Calculated properties

amorphous Si3N4 surface with 4.3 F/nm² and 4.3 NH/nm², etch step (*N)2(*NH)SiF + HF(g) + HF(g) → (*N)(*NH)SiF2 + *NH + HF(g) (HF breaking the Si-N back bond (to *N), with a second HF as the proton's relay), fourfold-coordinated Si, initially 1.59 Å from F and 1.69/1.80/1.84 Å from its N neighbors, 1.80 Å bond dissociates, 1.16 nm² simulation cell by HSE06-D3(BJ)//r2SCAN+rVV10 (remark: one patch of a glass that a learned potential made; one site of one small amorphous model; the surface is metastable, as it has a lower form) => computed electronic gap of the starting thin slab model, counting surface states 4.96 eV, E_HOMO (slab, before reaction, vs. vacuum) -6.93 eV, slab LUMO energy vs. vacuum before the reaction step -1.96 eV, computed thin-slab band gap including surface states at the transition state 5.00 eV
slab of Si(110) whose top-layer atoms are each capped with one H, etch step F2(g) → F (on a further H) + F (on the site's own Si), with the surface's Si-Si (the named bond) and Si-H parted, which frees HF, with the surface's Si-Si formed (the first reaction of F2 near the Si-Si back bond of (*Si)(*SiH)2SiF), cell area 1.25 nm² by HSE06-D3(BJ)//r2SCAN+rVV10 (remark: its k-points omit Γ, so the gap may be too wide) => computed electronic gap of the starting thin slab model, counting surface states 2.51 eV, E_HOMO (slab, before reaction, vs. vacuum) -5.70 eV, slab LUMO energy vs. vacuum before the reaction step -3.18 eV, computed thin-slab energy gap with the products still on the surface, taking surface states into account 2.31 eV
(101)-oriented alpha-cristobalite SiO2 with a silanol number of 4.9 OH/nm2 (all single silanols), reaction O-H* + SiCl4 + pyridine → O-SiCl3* + pyridine·HCl (first ligand exchange), cell area 1.63 nm² by HSE06-D3(BJ)//r2SCAN+rVV10 => computed E_gap (thin slab, incl. surface states, before reaction) 7.75 eV, pre-reaction HOMO level of the slab relative to E_vac -9.19 eV, energy of the slab's lowest unoccupied state relative to the vacuum level before reaction -1.44 eV, computed final-state band gap E_g of the thin slab (with surface states, without any gas-phase product) 7.54 eV, E_HOMO (slab, vs. vacuum, after reaction, any gas product removed) -9.03 eV, slab ε_LUMO referenced to the vacuum level (after the step, any evolved gas removed) -1.49 eV
bare wurtzite ZnO(10-10), reaction H2 → H* + H* (dissociative adsorption), 1.34 nm² cell by HSE06-D3(BJ)//r2SCAN+rVV10 (remark: a product with both H on O may be much lower) => computed E_LUMO − E_HOMO of the thin slab with the products on the surface (surface states counted) 2.43 eV
Si0.5Ge0.5(100), with OH on each dimer's Si and H on its Ge, on alternate sides of the row, etch step (*Ge)2(*GeH)Si(OH) + H2O(g) → (*Ge)2Si(OH)2 + *GeH2 (H2O breaking the Si-Ge dimer bond), at the Si that starts bonded to O at 1.66, Ge at 2.39, Ge at 2.39 and Ge at 2.46 Å, whose 2.46 Å bond breaks, 1.22 nm² cell by HSE06-D3(BJ)//r2SCAN+rVV10 (remark: its k-points omit Γ, so the gap may be too wide; one random arrangement of the alloy) => computed electronic gap of the starting thin slab model, counting surface states 1.89 eV, E_HOMO (slab, before reaction, vs. vacuum) -4.99 eV, slab LUMO energy vs. vacuum before the reaction step -3.10 eV, computed thin-slab band gap including surface states at the transition state 1.90 eV, computed thin-slab energy gap with the products still on the surface, taking surface states into account 1.91 eV
clean Si(001)-2×1, strained by +1.5% in its plane, neutral As atom on Si's site, cell area 2.44 nm² by r2SCAN+rVV10 (remark: a carrier lies partly on the slab's underside; its k-points omit Γ, so the gap may be too wide; the reference's carrier lies at the surface, so it depends on that one's depth) => computed slab band gap with As in the top atomic layer 0.45 eV, computed band gap of the slab model including surface states for As located in the second atomic layer 0.23 eV
clean rutile SnO2(110) surface, etch step *OH + *OH → *O + H2O(g) (H2O forming from OH and a neighbouring OH; once the site has reacted with 2 HCl), cell area 1.29 nm² by HSE06-D3(BJ)//r2SCAN+rVV10 (remark: sensitive to the slab's thickness) => computed thin-slab band gap including surface states at the transition state 2.18 eV, computed electronic gap of the thin product slab (surface states included, no gas-phase products present) 2.06 eV, highest occupied eigenvalue of the reacted slab, referenced to the vacuum level, with no gas-phase products present -8.75 eV, position of the slab's lowest empty electronic level after the step and loss of any gaseous product (vacuum level set to zero) -6.68 eV
clean bixbyite Y2O3(111) surface, etch step *Y + *OH + HBr(g) → *Y-Br + H2O(g) (HBr turning OH into H2O; once the site has reacted with 1 HBr), cell area 1.94 nm² by HSE06-D3(BJ)//r2SCAN+rVV10 => computed electronic gap of the starting thin slab model, counting surface states 4.38 eV, E_HOMO (slab, before reaction, vs. vacuum) -6.49 eV, slab LUMO energy vs. vacuum before the reaction step -2.11 eV, computed thin-slab band gap including surface states at the transition state 4.39 eV, computed electronic gap of the thin product slab (surface states included, no gas-phase products present) 4.38 eV, highest occupied eigenvalue of the reacted slab, referenced to the vacuum level, with no gas-phase products present -6.77 eV